{"formula": "uncovered (110) surface of TiO2 with the rutile structure", "case": "ordered monolayer of the alcohol C18H38O (R-OH → RO* + H*, R = octadecyl, H* on a surface anion)", "xc": "rev-vdW-DF2", "remark": "this kind of calculation missed its lab check; sensitive to the slab's thickness; at one density or more, not every molecule is bonded to the surface; at one density or more, protons moved, so the layer isn't quite the equation's product", "coverage Γ of lowest E per molecule (tested at 2.61, 3.49 and 5.23) [molecules/nm²]": 3.49}
{"formula": "bare W(110) surface", "case": "ordered monolayer of the phosphonic acid C11H26NO3P (R-PO(OH)2 → RPO3H* + ½ H2, R = 11-aminoundecyl)", "xc": "r²SCAN+rVV10 on rev-vdW-DF2 geometries", "remark": "this kind of calculation missed its lab check", "coverage Γ of lowest E per molecule (tested at 3.54, 4.04 and 4.72) [molecules/nm²]": 4.72}
{"formula": "bare Ag(111) surface", "case": "ordered monolayer of the phosphonic acid C6H7O3P (R-PO(OH)2 → RPO3H* + ½ H2, R = phenyl)", "xc": "rev-vdW-DF2", "remark": "this kind of calculation missed its lab check", "coverage Γ of lowest E per molecule (tested at 3.47, 3.97 and 4.63) [molecules/nm²]": 4.63}
{"formula": "bare Ti(0001) surface", "case": "ordered monolayer of the amine C18H39N (R-NH2 → RNH2*, R = octadecyl)", "xc": "r²SCAN+rVV10 on rev-vdW-DF2 geometries", "remark": "this kind of calculation missed its lab check; r2SCAN+rVV10's magnetism here may be an artefact; at one density or more, without spin, though the layer may be magnetic", "coverage Γ of lowest E per molecule (tested at 3.85, 4.49 and 5.39) [molecules/nm²]": 3.85}
{"formula": "bare Rh(111) surface", "case": "ordered monolayer of the alcohol C18H38O (R-OH → RO* + ½ H2, R = octadecyl)", "xc": "rev-vdW-DF2", "remark": "this kind of calculation missed its lab check", "coverage Γ of lowest E per molecule (tested at 4.02, 4.6 and 5.36) [molecules/nm²]": 4.02}
{"formula": "unmodified GaN (10-10) surface", "case": "ordered monolayer of the phosphonic acid C11H25O4P (R-PO(OH)2 → RPO3H* + H*, R = 11-hydroxyundecyl, H* on a surface anion)", "xc": "rev-vdW-DF2", "remark": "this kind of calculation missed its lab check; at one density or more, protons moved, so the layer isn't quite the equation's product", "coverage Γ of lowest E per molecule (tested at 2.43, 3.04 and 4.06) [molecules/nm²]": 3.04}